First-principles data

## Ni5Al [Cmmm], -3% uniaxial strain along [001]
MS-B86bl results
net magnetic moment: 0.34 μB/atom

## AgSb3 [P4/mmm], on the lattice of AgIn3
hybrid DFT (HSE06) results
density of states within about 0.2 eV of the Fermi level: 0.430 states/eV per atom
mean Fermi velocity: 9.527 10⁵ m/s

## La2NiZnC [P4/mmm]
hybrid DFT (HSE06) results
volume: 21.2 Å³/atom

## SrMgPO4F [C2/c]
SevenNet-0+D3(BJ) (machine-learned potential) results
bulk modulus: 93 GPa